protolytic elimination of HF from Mo(OH)3F3 + H2O to form Mo(OH)4F2 in the gas phase / ωB97X-D3(BJ) / reaction entropy ΔS_r (298 K, 1 bar) 0.3 J/(mol K) / change in zero-point energy on reaction -1.1 kJ/mol